Calculated properties

1. Sr-terminated SrHfO3 (010)/Rh (001) interface: r²SCAN+rVV10 (remark: this method failed a lab check: a work of adhesion's change between two substrates) interfacial work of separation 1.34 J m⁻², adhesion energy W_ad (capped at twice the metal's surface energy) 1.34 J m⁻², equilibrium contact angle 124 °
2. AlAs0.5625Sb0.4375/Al0.75Ga0.25As0.625Sb0.375 on InP(001): HSE06+SOC band offset CBM(Al0.75Ga0.25As0.625Sb0.375) − CBM(AlAs0.5625Sb0.4375) 0.101 eV, band offset VBM(AlAs0.5625Sb0.4375) − VBM(Al0.75Ga0.25As0.625Sb0.375) -0.126 eV, calculated band gap of AlAs0.5625Sb0.4375 1.553 eV, calculated band gap of Al0.75Ga0.25As0.625Sb0.375 1.528 eV
3. CoGa3 (100) (P42/mnm) grown on ScPt (110) (Pm-3m): r²SCAN+rVV10 interfacial work of separation 2.44 J m⁻², minimum distance across the interface d_min 2.51 angstrom, work function difference (CoGa3 minus ScPt) 0.90 eV
4. R-3m Ba3As2O8(0001) on Fdd2 PtF4(100): r²SCAN+rVV10 with HSE06 band edges band offset VBM(Ba3As2O8) − VBM(PtF4) 1.26 eV, band offset CBM(Ba3As2O8) − CBM(PtF4) 4.22 eV